When RbK3Cl5 (space group C2/m) is calculated with r²SCAN, the enthalpy of formation is -1.98 eV per atom. When GaAsSe (space group P213) is calculated with GGA-PBE, the enthalpy of formation is -0.21 eV per atom. When monoclinic ZrCaK₂Se₄ (space group P2/c, No. 13) is calculated with r²SCAN+rVV10, the atomic volume is 27.6 Å³ per atom. When trigonal TiBr₂ (space group P3̄m1, No. 164) (double counting: following, kelvin: 600) is calculated with PBEsol+DMFT at 600 K, the magnetic-ion PDOS normalized to the total DOS at the poorer DMFT gap edge (0 when the gap is absent or determined by a wide band) is 92 %. We ran PBEsol+DMFT at 600 K with U = 7 eV on perovskite CdVO3 (space group Pnma) (u: 7.0, double counting: following, kelvin: 600) and found that its magnetic-ion PDOS normalized to the total DOS at the poorer DMFT gap edge (0 when the gap is absent or determined by a wide band) is 0.0 %. We ran r²SCAN+U on ilmenite-type SnCaO₃ and found that its density is 5.14 g/cm3 and its energy above the convex hull of competing phases is 13 meV per atom. Experimentally, SnCaO3 (perovskite type, Pnma) has a density of 5.572 g/cm³ (X-ray cell volume). We ran r²SCAN on tetragonal IrNa₄O₄ (space group I4/m, No. 87) and found that its net spin moment is 0.00 Bohr magnetons per atom. We ran r²SCAN+D4 on trigonal Bi₂Ge₂Te₅ (space group P3m1, No. 156) and found that its density is 7.03 g/cm3. In experiments on Bi2Ge2Te5 (trigonal, P-3m1), the density is 7.17 g/cm³ (293 K, calculated from lattice parameters). We ran rev-vdW-DF2 on orthorhombic NbTe₃ (space group Cmcm, No. 63) and found that its atomic volume is 26.4 Å³ per atom. When orthorhombic UNi₃O₆ (space group Cmc2₁, No. 36) is calculated with r²SCAN+rVV10, the maximum magnetic moment on an individual atom is 1.59 μB, the saturation magnetization is 0.00 T and the min(E_non-FM) − E_FM is -2.5 meV per magnetic atom. We ran r²SCAN on orthorhombic Re₃NbHf₂ (space group Amm2, No. 38) and found that its density is 15.72 g/cm3, its cohesive energy (E_coh) is 7.34 eV per atom and its Fermi-level density of states is 0.538 per eV per atom. When tetragonal MoTiRb₂N₄ (space group I4̄, No. 82) is calculated with GGA-PBE, the atomic volume is 19.0 Å³ per atom. We ran r²SCAN+U on CaFe2O4 (space group Cmc21) and found that its net spin moment is 0.00 Bohr magnetons per atom. We ran r²SCAN on orthorhombic IrOsB₂ (space group Pmm2, No. 25) and found that its modulus of elasticity in shear is 151.8 GPa and its Young's modulus (Y) is 398 GPa. We ran r²SCAN on orthorhombic In₂Sr₃P₄ (space group Pnnm, No. 58) and found that its density is 4.20 g/cm3, its energy above the convex hull of competing phases is -14 meV per atom and its cohesive energy (E_coh) is 3.66 eV per atom. In the lab, In2Sr3P4 (Pnnm) shows a density of 4.28 g/cm³ (orthorhombic, X-ray density). We ran r²SCAN on monoclinic Ge₂CN₄ (space group Pc, No. 7) and found that its density is 3.53 g/cm3, its energy above the convex hull of competing phases is 122 meV per atom and its cohesive energy (E_coh) is 4.92 eV per atom. We ran r²SCAN on Cd2UF7 (space group I4/mmm) and found that its enthalpy of formation is -3.07 eV per atom. We ran r²SCAN on trigonal Sc₂LaN₃ (space group P3̄m1, No. 164) and found that its modulus of elasticity in shear is 109 GPa and its Young's modulus (Y) is 270 GPa. We ran r²SCAN+U on rhombohedral In₂MnCoO₆ (space group R3, No. 146) and found that its net spin moment is 0.60 Bohr magnetons per atom. We ran r²SCAN on tetragonal Al₇Mn₈Si₉ (space group P4mm, No. 99) and found that its enthalpy of formation is -0.28 eV per atom. When Ti7O10 (space group C2/m) is calculated with r²SCAN, the net spin moment is 0.00 Bohr magnetons per atom. We ran r²SCAN+U+rVV10 on tetragonal CrCs₂Cl₆ (space group I4/mmm, No. 139) and found that its enthalpy of formation is -1.69 eV per atom. We ran GW (G₀W₀@r²SCAN) on trigonal GaZnSbTe (space group P3m1, No. 156) (start: r²SCAN) and found that its calculated E_gap is 0.91 eV. When orthorhombic AlAgCs₂C₆ (space group Pmm2, No. 25) is calculated with r²SCAN, the enthalpy of formation is 0.30 eV per atom. When Mn2V4O13 (space group P-1) is calculated with r²SCAN+U, the maximum magnetic moment on an individual atom is 3.21 μB, the saturation magnetization is 0.00 T and the min(E_non-FM) − E_FM is -5 meV per magnetic atom. When KRuO3 (space group Pm-3m) is calculated with r²SCAN+rVV10, the maximum magnetic moment on an individual atom is 1.21 μB, the saturation magnetization is 0.00 T and the min(E_non-FM) − E_FM is -209 meV per magnetic atom. When orthorhombic EuRbCl₃ (space group Pnma, No. 62) is calculated with HSE, the calculated E_gap is 3.28 eV. When WNiIr (space group Imm2) is calculated with r²SCAN, the atomic volume is 13.5 Å³ per atom. When triclinic Mn₂OF₂ (space group P1̄, No. 2) is calculated with r²SCAN+U, the atomic volume is 13.1 Å³ per atom. When pyrite CoS₂ is calculated with PBEsol+DMFT at 600 K with a fixed double counting, the magnetic-ion PDOS normalized to the total DOS at the poorer DMFT gap edge (0 when the gap is absent or determined by a wide band) is 0.0 % and the mean persistent Co moment (DMFT) is 0.8 μB. When tetragonal CuYAsP (space group P4/nmm, No. 129) is calculated with r²SCAN, the calculated E_gap is 0.00 eV. We ran r²SCAN+U+rVV10 on tetragonal VRaHO₂ (space group P4/mmm, No. 123) and found that its net spin moment is 0.00 Bohr magnetons per atom.